DFT results

Crystal, Space group, Functional, CIE L*, Redness (a*), "CIELAB b* (+ yellow, − blue)", CIELAB chroma C*
Zr4WZn3, P4/mmm, DFT-r2SCAN, 77, 1, 0.00, 1
hexagonal Zn3AuIrRhZr3, No. 174, DFT-r2SCAN, 80, -3, 2, 4
cubic Al12Mg16Sc, No. 217, DFT-r2SCAN, 92, 0.00, 0.00, 0.00
tetragonal PtRu3La2Ge4, No. 115, DFT-r2SCAN, 74, -4, 7, 8
trigonal Al2V4CN, No. 164, DFT-r2SCAN, 74, -5, -3, 6
orthorhombic Ga6Mg2Ge, No. 71, DFT-r2SCAN, 94, 0.00, -1, 1
tetragonal Ga2Ir4NiMg, No. 123, DFT-r2SCAN, 78, 0.00, 0.00, 0.00
tetragonal Sn3Ir4MgSr2, No. 115, DFT-r2SCAN, 78, 2, 0.00, 2